First-principles data

Q: What does CCSD(T)//ωB97X-D3(BJ) give for dissociative electron capture by Si(SiH₃)Cl₂ in the gas phase giving SiCl₂ + SiH₃⁻ (remark: not checked against measurements)?
A: The thermochemical threshold energy at 0 K is 0.12 eV.

Task: estimate the optB88-vdW//rev-vdW-DF2 result for BHI₂* → BHI* + I* on Mo(321) (remark: not checked against measurements).
Answer: reaction energy (each species adsorbed separately) -3.02 eV

Q: What does r²SCAN give for a Ga atom (with a share of the trapped electrons; neighbours O at 1.86, 1.90 and 1.98 Å; nearest metal Ga at 2.36 Å; 3.91 Å from the defect) at an O vacancy holding one H (charge -1; as H on metal; the missing O was bonded to 3 Ga; nearest metals Ga at 1.6 Å, Ga at 1.9 Å, Ga at 2.4 Å, Ga at 3.2 Å and Ga at 3.5 Å) in glassy Ga₂O₃ (remark: not checked against measurements; a learned potential made the glass; metals trap two of the electrons, and in HSE06 such forms are almost never as stable as charge +1; without the cell's charged background, about 0.2 eV higher per unit of positive charge; with the core hole its sign may differ)?
A: The initial-state Ga 1s binding-energy shift (relative to its element's mean in the defect-free film) is 0.06 eV and the initial-state Ga 1s binding-energy shift (relative to the same atom without the defect) is -0.04 eV.

Task: estimate the B3LYP-D4/C-PCM result for the transition state in the aqueous oxidation of the Ge-H bond of GeH2(SiH3)-H (a cluster model of SiGe) by H2O2 (3 further explicit waters, etchant at 1 mol/L, one-step oxidation; at this point: Ge-O forms, H-O forms, Ge-H breaks, O-O breaks and 4 H transfers).
Answer: Ge-H distance (bond to the leaving group) 1.678 Å, magnitude of the imaginary frequency 856 cm-1, Ge-O distance (forming bond) 2.931 Å and angle between the forming bond and the bond to the leaving group 9 degrees

Task: estimate the HSE06 on r2SCAN geometries result for an O atom (bonded to 2 Ga and 1 Zn; 2.55 Å from the defect) at an O vacancy (charge +2; the missing O was bonded to 1 Ga and 2 Zn; nearest metals Zn at 2.3 Å, Ga at 2.3 Å, Ga at 3.0 Å, Zn at 3.2 Å and Ga at 3.8 Å) in low-density a-InGaZnO₄ (ρ = 5.53 g/cm³) (remark: such values missed their lab check; a learned potential made the glass; includes a lasting rearrangement of the glass; the sign means little, as η is near 1).
Answer: quadrupole coupling C_Q of ¹⁷O 4.67 MHz

Task: estimate the r2SCAN+rVV10 result for few-layer MoS₂ (5 layers, AbA BaB AcA BaB AbA stacking order) (sites lettered from the bottom, anions in capitals) (remark: not checked against measurements).
Answer: calculated band gap 1.11 eV

Q: What does r2SCAN-D4//ωB97X-D3(BJ) give for the gas-phase ion-pair formation e⁻ + NMe2 → NMe⁺ (rearranged) + CH3⁻ + e⁻ (parent molecule: dimethylaminyl radical) (remark: not checked against measurements)?
A: The thermochemical threshold energy at 0 K is 10.64 eV.

Task: estimate the ωB97M-V//PBE0-D3(BJ) result for the gas-phase reaction ZnH(OEt) → ZnH + OEt (remark: not checked against measurements; unsure, as CCSD(T) disagrees).
Answer: bond dissociation enthalpy at 298 K 359.7 kJ/mol, Gibbs energy of reaction at 298 K and 1 bar 314 kJ/mol, Gibbs energy of reaction at 500 K and 1 bar 282 kJ/mol and Gibbs energy of reaction at 700 K and 1 bar 249 kJ/mol

Task: estimate the r²SCAN result for a substitutional Sc impurity at the Si site (ScSi) in 4H-SiC (4H polytype, quasi-cubic (k) Si site, charge -1).
Answer: distance from Sc to C (the 3 nearest C) 2.10 Å, stretching force constant between Sc and C (the 3 nearest C) 11.0 eV/Å², distance from Sc to C (the 4th nearest C) 2.14 Å and stretching force constant between Sc and C (the 4th nearest C) 9.5 eV/Å²

Task: estimate the r2SCAN+rVV10 with HSE06 band edges result for a substitutional La impurity at the W site (LaW) in 2H-WSe₂ (P6₃/mmc, hexagonal) (with the pure elements as reservoirs) (remark: not checked against measurements).
Answer: formation energy with Fermi level in mid gap 0.66 eV and most stable charge with Fermi level in mid gap -1 e

Q: What does scalar-relativistic r2SCAN give for an isolated pair of neutral C and Zr atoms (lowest electronic state found)?
A: The energy of the next electron configuration found above the lowest (0.15 Å apart) is 0.14 eV, the energy of the next electron configuration found above the lowest (0.2 Å apart) is 0.13 eV, the energy of the next electron configuration found above the lowest (0.25 Å apart) is 0.78 eV, the energy of the next electron configuration found above the lowest (0.35 Å apart) is 0.07 eV, the energy of the next electron configuration found above the lowest (0.4 Å apart) is 0.44 eV and the energy of the next electron configuration found above the lowest (0.45 Å apart) is 0.41 eV.

Task: estimate the RPBE//rev-vdW-DF2 result for C₆H₆ adlayer on the Ru(10-15) surface (1.69 nm² cell) (remark: not checked against measurements; a forced packing, past saturation).
Answer: mean adsorption energy per adsorbate (negative if bound) (3.0 per nm²) 0.04 eV

Q: What does r²SCAN give for the H-decorated Sn_In defect in the near-interface region of a-Al₂O₃ on bixbyite In₂O₃(001) (0.9 Å into the bixbyite In2O3 from interface 1) (remark: one site in one model; the passivant doesn't stay bonded at the defect; its depth differs with its charge; not checked against measurements)?
A: The binding energy (positive if bound) relative to a free H atom (charge +1 before and after) is -0.18 eV.

Q: What does optB88-vdW//r2SCAN+rVV10 give for the reaction [C4H9S]* + TaCl5 → Cl* + [C4H9S]TaCl4 at a full inhibitor layer of butanethiol (bound by BuSH → C4H9S* + ½ H2; 6.1 per nm²) on bare copper(111) (1.48 nm² cell) (remark: not checked against measurements; the top may be a constrained point on the way into the layer)?
A: The transition-state energy (relative to the separated reactants) is 4.01 eV.

Task: estimate the rev-vdW-DF2 result for Ta(NMe2)5 adsorbed on bare TiN(100) (coverage 0.86 per nm², intact).
Answer: shortest bond from adsorbate Ta to surface N 2.23 Å

Q: What does r2SCAN+rVV10 give for the etch step *NH + HCl(g) → Cl (on 1 Ta) + *NH-H (HCl splitting its H-Cl bond; once the site has reacted with 1 HCl) on bare cubic TaN(100), distorted (1.54 nm² cell) (remark: not checked against measurements; the ideal slab's distortion is peculiar to this cell)?
A: The adsorption energy before reaction (negative if bound) is -0.37 eV and the reaction energy (from the separated reactants to the product) is -2.46 eV.

Task: estimate the r2SCAN+rVV10 result for polar orthorhombic Hf₀.₅Zr₀.₅O₂ (space group 29) with cation-site Y at 6.25% and compensating O vacancies on 1.56% of the O sublattice ((001) film at +3% biaxial strain, one quasi-random Hf15Zr15Y2O63 cell) (remark: not checked against measurements).
Answer: mean static permittivity (at fixed strain) 26.9, static permittivity normal to the film (at fixed strain) 28.3, mean optical permittivity 4.79, static permittivity along the long axis a (at fixed strain) 21.3, static permittivity along b (at fixed strain) 31.0 and static permittivity along the polar axis c (at fixed strain) 28.3

Q: What does r²SCAN give for fluorite-type AuGa₂ (r2SCAN structure)?
A: The product ρλ of resistivity and mean free path (constant mean free path) is 10.5 ×10⁻¹⁶ Ω m².

Task: estimate the r2SCAN+rVV10 result for the reaction O-H* + GeCl4 → O-GeCl3* + HCl (first ligand exchange) on hydroxylated α-cristobalite SiO₂(101) (single silanols, 4.9 OH/nm²) (1.63 nm² cell).
Answer: highest occupied level of the slab (after the step, with any gaseous product gone, relative to vacuum) -8.05 eV, lowest unoccupied level of the slab (after the step, with any gaseous product gone, relative to vacuum) -3.02 eV and change in the cell's outward dipole (after the step, with any gaseous product gone, from the surface before the step) 0.13 e Å

Q: What does PBE0-D3(BJ)/SMD//B3LYP-D4 give for Si–O bond scission by F⁻(aq) in the SiF₃–OB(OH)₂ cluster model of borosilicate glass (3 further explicit waters, etchant at 1 mol/L, associative path) (remark: this method missed its lab check)?
A: The Gibbs energy barrier at 25 °C (largest rise from the reactants or any minimum reached first) is 35.3 kJ/mol and the log10 of the Eyring rate per bond in s⁻¹ (25 °C, 1 mol/L of etchant) is 6.6.

Q: What does r²SCAN give for Si-terminated fluorite NiSi2(111) roughened by 0.5 monolayer of its own atoms on random lattice sites (mean of 2 samples, cut with its top layer 0.78 Å above the next (Ni) layer, 151 Å² surface cell) (remark: not checked against measurements)?
A: The fraction of reflected electrons that keep their in-plane wavevector is 0.60 and the fraction of electrons reflected into another band is 0.35.

Task: estimate the HSE06-D3(BJ)//r2SCAN+rVV10 result for the reaction O-H* + HfCp2Cl2 → O-Hf(C5H5)Cl2* + CpH (HfCp2Cl2 = dichlorobis(cyclopentadienyl)hafnium) at a full inhibitor layer of acetic acid (bound by AcOH + OH* → C2H3O2* + H2O; 6.7 per nm²), less one molecule per cell, on amorphous HfO₂ with 6.7×10¹⁴ OH/cm² (1.19 nm² cell) (remark: not checked against measurements; a surface atom is drawn up, over an unknown barrier; from a constrained structure, not a true saddle; one patch of a glass that a learned potential made; the true top may be higher).
Answer: transition-state energy (relative to the separated reactants) 0.81 eV, activation barrier (from the adsorbed state) 1.63 eV and shift of the transition-state energy by the inhibitor (inhibited less uninhibited surface, each at its best site) 1.64 eV

Q: What does PBEsol + Boltzmann transport give for β-ZrSi (Cmcm, orthorhombic) (remark: the same calculation in r2SCAN missed its lab check)?
A: The phonon-limited resistivity at 373 K (along a) is 17.1 μΩ cm, the phonon-limited resistivity at 373 K (along b) is 16.7 μΩ cm, the phonon-limited resistivity at 373 K (along c) is 13.4 μΩ cm and the phonon-limited resistivity at 373 K (averaged over directions) is 15.5 μΩ cm.

Q: What does r²SCAN give for polar orthorhombic HfO₂ (space group 29) with cation-site Y at 12.5% and compensating O vacancies on 3.12% of the O sublattice ((001) film at 0% biaxial strain, one quasi-random Hf28Y4O62 cell, single domain, axis 1 the long one and 3 along the polarization as counted from fluorite) (remark: not checked against measurements)?
A: The elastic constant C44 is 80 GPa, the elastic constant C55 is 66 GPa and the elastic constant C66 is 105 GPa.